N on O's site next to S on O's site in wurtzite ZnO in P63mc (charge 0, spin 1/2, about Cs symmetry, nucleus: Zn with 1 N at 1.97 Å and 3 O at 2.00 Å, 1.97 Å from the atom with the most spin) was studied in PBEsol on HSE06 geometries (remark: the isotropic part lacks core polarization), where its isotropic hyperfine coupling constant of ⁶⁷Zn equals -12.3 MHz and its ⁶⁷Zn anisotropic hyperfine constant b (A∥ = a + 2b) equals 3.22 MHz.